optPBE-vdW run on BaZn2Al2 (space group P4/mmm) (remark: without LO-TO splitting) finished: maximum zone-center phonon frequency (no LO-TO splitting) = 232 cm^-1
MACE-MPA-0 (machine-learned potential) run on Mn2N (space group P63/mmc) (remark: without LO-TO splitting) finished: maximum zone-center phonon frequency (no LO-TO splitting) = 392 cm^-1
PBEsol+D3(BJ) run on BiTeF (space group P3m1) (remark: doubtful: it relaxed to a cell whose proportions differ from the given one's by over 8%; without LO-TO splitting) finished: maximum zone-center phonon frequency (no LO-TO splitting) = 197 cm^-1
r²SCAN run on NbPd2 (space group Immm), at 6 GPa (remark: without LO-TO splitting) finished: maximum zone-center phonon frequency (no LO-TO splitting) = 206 cm^-1
r2SCAN+D3(BJ) run on CsMgSbBr6 (space group P312), under 6 GPa pressure (remark: without LO-TO splitting) finished: maximum zone-center phonon frequency (no LO-TO splitting) = 298 cm^-1
r²SCAN run on LuO2 (space group P-1), on the lattice of YO2 (remark: without LO-TO splitting) finished: maximum zone-center phonon frequency (no LO-TO splitting) = 1005 cm^-1
GGA-PBEsol run on Na3Ba2CaP2Bi (space group Amm2) (remark: without LO-TO splitting) finished: maximum zone-center phonon frequency (no LO-TO splitting) = 217 cm^-1
GGA-PBEsol run on W2Ru3Al3 (space group Amm2) (remark: without LO-TO splitting) finished: maximum zone-center phonon frequency (no LO-TO splitting) = 402 cm^-1
GGA-PBEsol run on CuPt4 (space group I4/m), (001) biaxial strain, ε = +0.8% (remark: without LO-TO splitting) finished: maximum zone-center phonon frequency (no LO-TO splitting) = 185 cm^-1
GGA-PBEsol run on GaAl2Ge (space group R3m) (remark: without LO-TO splitting) finished: maximum zone-center phonon frequency (no LO-TO splitting) = 273 cm^-1
r²SCAN run on CaHgBr2 (space group R-3m) (remark: without LO-TO splitting) finished: maximum zone-center phonon frequency (no LO-TO splitting) = 233 cm^-1
r²SCAN run on RbLiCl2 (space group P4/nmm), uniaxial strain ∥ [001]: +1.6% (remark: without LO-TO splitting) finished: maximum zone-center phonon frequency (no LO-TO splitting) = 385 cm^-1
rev-vdW-DF2 run on Y2AgSn (space group Fm-3m) (remark: without LO-TO splitting) finished: maximum zone-center phonon frequency (no LO-TO splitting) = 150 cm^-1
r2SCAN+D4 run on K3RbBr4 (space group Cmmm) (remark: without LO-TO splitting) finished: maximum zone-center phonon frequency (no LO-TO splitting) = 139 cm^-1
GGA-PBEsol run on RbLiGa2S4 (space group I-4), +2% biaxial strain in the (100) plane (remark: without LO-TO splitting) finished: maximum zone-center phonon frequency (no LO-TO splitting) = 358 cm^-1
GGA-PBEsol run on RuRhCdSn (space group F-43m), on the lattice of RuRhZnSn (remark: without LO-TO splitting) finished: maximum zone-center phonon frequency (no LO-TO splitting) = 237 cm^-1